r2SCAN meta-GGA predicts that the (11-20) face of ZnCaPH (R-3m) (6.0-Å-thick slab) has an EA of 3.0 eV.
HSE06 hybrid DFT predicts that the (101) surface of Zr2N2O (I4/mmm) (11.3 Å film) has a calculated direct band gap of 3.481 eV.
r2SCAN meta-GGA predicts that the (11-20) face of BiZnFr (P-6m2) (9.4-Å-thick slab) has an EA of 2.5 eV.
N12 gives Nb-site Gd (site 2 of 2) in β-bismuth niobate (1-in-4 replacement) a total magnetic moment per cell of 7 Bohr magnetons and a highest spin moment of any atom of 6.740 Bohr magnetons.
r2SCAN+SOC gives the (11-20) face of ZnCuIrSr (R3m) (4.3-Å-thick slab) a specific surface energy of 1.1 J/m².
DFT (PBEsol) predicts that a neutral Cu interstitial in CuGa5 (I4/mcm) (24-atom cell, Cu-rich) has a formation energy of 0.5 eV.
TASK predicts that a neutral P vacancy defect (6-fold site) in V6HfP4 (P-6m2) (33 atoms/cell) has a D(E) averaged from about 0.4 eV below to about 0.4 eV above EF of 0.739 states/eV per atom.
DFT (PBEsol) predicts that Se-site Bi (next to 4 Zn) in Zn2Cd2SSe3 (P3m1) (1-in-12 replacement) (remark: doubtful: the moment doesn't fit the electron count, so bands are partly filled on this k-mesh) has a total magnetic moment per cell of 0.556 Bohr magnetons and a highest spin moment of any atom of 0.123 Bohr magnetons.
vdW-DF-cx predicts that AgGe2As3 (Cc) (remark: doubtful: it includes the strain energy of another functional's geometry) has a formation energy of 0.1 eV/atom.
r2SCAN meta-GGA gives the (110) face of PdIr4Nb5 (P4/mmm) (4.0-Å-thick slab) a specific surface energy of 2.6 J/m².
rMS-RPBEl predicts that the (110) surface of PtNi4 (I4/m) (4.0 Å film) has a net spin moment of 0.7 μB per atom.
r2SCAN meta-GGA gives NiCo2Ge2 (P-6m2) (remark: not the ground state) a net spin moment of 0.5 μB per atom.
DFT (PBEsol) predicts that ordered GeS0.5Te0.5 (Cc) has a unit cell dimension a of 8.434 Å, a length of lattice vector b of 7.969 Å and a lattice parameter c of 6.899 Å.
r2SCAN+SOC predicts that ZnPd6Ta (P4/mmm) has a calculated electronic band gap of 0.0 eV.
MS0 predicts that a neutral Sb-on-In antisite in BiIn2Ni6Sb (P-6m2) (30-site supercell, all Δμ = 0 relative to the elemental phases) (remark: doubtful: it includes the strain energy of another functional's geometry) has a formation energy of -0.4 eV.
AM05 gives the (001) surface of Mn3Ni2 (P4/mmm) (7.6 Å film) a D(E) averaged from about 0.2 eV below to about 0.2 eV above EF of 1.602 states/eV per atom, a spin polarization around the Fermi energy of -0.38 % and a highest spin moment of any atom of 3.089 Bohr magnetons.
OFR2 gives a neutral Fe-on-Ni antisite in Ni2Fe (P-3m1) (supercell size: 27 atoms, chemical potential limit: Fe-rich) (remark: doubtful: it includes the strain energy of another functional's geometry) a formation energy of 0.0 eV.
r2SCAN meta-GGA gives a neutral Se-on-Sb antisite in In3SbSe2 (I4/mmm) (30 atoms/cell) a D(E) averaged from about 0.4 eV below to about 0.4 eV above EF of 0.303 states/eV per atom.
vdW-DF2 predicts that a freestanding sheet of PtSn2NbS8 (P2/m) (1L) has an energy of cleavage of 0.3 J/m².
r2SCAN meta-GGA gives ordered Hf0.5Ti0.5Au (C2/m) a D(E) averaged from about 0.4 eV below to about 0.4 eV above EF of 0.588 states/eV per atom, a spin polarization around the Fermi energy of 21.03 %, a shear modulus (VRH average) of 48.25 GPa, an E_Hill of 130.6 GPa, a highest spin moment of any atom of 1.222 Bohr magnetons and a TiAu–HfAu mixing energy (Pmma endmembers as reference) of -40.06 meV/atom.
r2SCAN meta-GGA predicts that the (001) surface of YFeAl4 (Pmma) (13.3 Å film) has a D(E) averaged from about 0.2 eV below to about 0.2 eV above EF of 0.545 states/eV per atom.
BEEF-vdW predicts that Pd4Ni3Cu3Rh2 (I4/mmm) has a net spin moment of 0.4 μB per atom.
HSE06 hybrid DFT gives Bi substituting for Re in a sheet of ZrReS4 (1 in 6) an ionization energy of 6.1 eV.
HSE06 hybrid DFT predicts that the (11-20) face of Ni2CoIrSc4 (R-3m) (4.4-Å-thick slab) has a WF of 3.4 eV.